First-principles data

compound  space group  case  theory  result
BBr2KO3Zn2  R32  Cd at the Zn position, on 1 of 14 sublattice sites  PET-OMat-S (machine-learned potential)  substitutional energy 0.76 eV
Fe2Pd4SeS3  Cm  -  PET-OMat-S (machine-learned potential)  volume per atom 15.0 Å³ per atom
MgNiP2O7  C2  S substituting for O (site 1 of 4), 1 in 21  DFT-r2SCAN  substitutional energy 4.84 eV
Ga2MgTe4  I-42m  (101) surface plane, thickness t = 10.7 Å  DFT-r2SCAN  calculated band-gap energy 1.52 eV